At the HSE06@PBE level, AlBAs$_{2}$ in R3m shows a calculated electronic band gap of 1.10 eV.
At the HSE06@PBE level, CdZnS$_{2}$ in P-4m2 (at 0.5 GPa) shows a calculated electronic band gap of 2.54 eV.
At the r2SCAN0 level, B1 RbBr shows a calculated electronic band gap of 6.59 eV. Experiment gives it a band gap of 7.2 eV (rock salt, mostly low-temperature values).
At the PBEsol level, zinc-blende GaP ((001) biaxial strain, ε = +1.6%) shows a calculated electronic band gap of 1.21 eV. Experiment gives GaP (F-43m) a band gap of 2.3 eV (p-type).
According to HSE06@PBE, calcite-type NaNO$_{3}$ has a calculated electronic band gap of 5.19 eV.
At the HSE06 level, CuAgI$_{2}$ in P-4m2 shows a calculated electronic band gap of 2.45 eV.
According to WC, VZr$_{2}$N$_{3}$ in P-3m1 (remark: doubtful) has a calculated electronic band gap of 0.00 eV.
At the GLLB-SC level, BN in F-43m ((111) biaxial strain, ε = +2%) shows a calculated electronic band gap of 6.50 eV. In experiments on unstrained BN (cubic, F-43m), the band gap is 6.0 eV (uncertainty 0.5 eV, X-ray emission spectra).
At the LDA level, zinc-blende ZnSe shows a calculated electronic band gap of 1.38 eV. Measurements on ZnSe (F-43m) find a band gap of 2.69 eV (direct).
At the PBE+SOC level, MgO in Fm-3m shows a calculated electronic band gap of 4.74 eV. Experimentally, it has a band gap of 7.8 eV (direct).
At the HSE06@PBE level, Pb$_{4}$SeS$_{3}$ in Pm-3m shows a calculated electronic band gap of 0.62 eV.
According to HSE06, MgB2C2 in P-3m1 has a calculated electronic band gap of 2.97 eV.